Density, by material and method

zinc blende ZnS: measured: 4.1 g/cm³ (zinc blende, average for mineral); 4.09 g/cm³ (β, 300 K); 4 g/cm³ (sphalerite, 298 K); 4.08 g/cm³ (zincblende, theoretical (fully dense)) | calculated: LDA 4.335 g/cm³
Mo5Si3 (P63/mcm): measured: 8.17 g/cm³ (hexagonal, stabilized by carbon) | calculated: r2SCAN 8.13 g/cm³; PBE 8.035 g/cm³
alpha-P4S4 (C2/c): measured: 2.22 g/cm³ (α, 290 K, monoclinic) | calculated: r²SCAN+D4 2.23 g/cm³; r²SCAN+rVV10 2.26 g/cm³
stannite-type Cu2HgSnS4: measured: 5.56 g/cm³ (tetragonal, experimental density) | calculated: HSE06 5.52 g/cm³; r2SCAN 5.59 g/cm³; PBEsol 5.711 g/cm³